Task: estimate the r2SCAN+rVV10 result for monoclinic rubidium barium chromium sulfide RbBaCrS4 (space group P21/m).
Answer: barium 5d density of states at the Fermi energy per eV per barium atom 0.084, chromium 3d density of states at the Fermi energy per eV per chromium atom 1.16 and sulfur 3p density of states at the Fermi energy per eV per sulfur atom 0.28

Task: estimate the r²SCAN result for tetragonal W-Mn-Pt compound WMnPt6 (space group P4/mmm).
Answer: 11 component of the elastic stiffness tensor in Voigt notation 349 GPa, 12 component of the elastic stiffness tensor in Voigt notation 203 GPa, 13 component of the elastic stiffness tensor in Voigt notation 206 GPa, 33 component of the elastic stiffness tensor in Voigt notation 343 GPa, 44 component of the elastic stiffness tensor in Voigt notation 131 GPa and 66 component of the elastic stiffness tensor in Voigt notation 136 GPa

Task: estimate the r2SCAN+U shifted to the HSE06 gap result for chiolite-type Na5Fe3F14 (space group P4/mnc).
Answer: no(589 nm) 1.47 and c-axis refractive index at 589 nm 1.49

Q: What does r²SCAN give for rhombohedral Ca-Pd-Zn-Al compound CaPdZnAl (space group R3m)?
A: The 4d orbital population per Pd atom (occupied states) is 9.5, the EF-referenced center of mass of the occupied Pd 4d partial DOS is -3.57 eV, the 3d orbital population per Zn atom (occupied states) is 10, the EF-referenced center of mass of the occupied Zn 3d partial DOS is -7.59 eV, the 3p orbital population per Al atom (occupied states) is 3.0 and the EF-referenced center of mass of the occupied Al 3p partial DOS is -2.56 eV.